Computed values

| compound | symmetry | system | method | remark | result |
|---|---|---|---|---|---|
| AuAsTe | P21/c | - | GGA-PBEsol | without LO-TO splitting | highest zone-center phonon frequency 207 cm-1 |
| o-silicon diphosphide | Pnma, no. 62 | 2D form, 2 ML | rVV10 | - | electron affinity 4.34 eV |
| Ir5In2Sn5 | I4mm | Pb substituting for In, 1 in 6 | r2SCAN meta-GGA | - | lattice constant a 8.602 Å; lattice constant c 6.492 Å; mean distance from the doped site to its 10 nearest neighbours 3.046 Å; change in volume per atom 0.525 % |
| Cu2InAlS4 | I-42m | (100) surface, 13.5 Å film | GGA-PBEsol | - | calculated smallest direct gap 0.850 eV |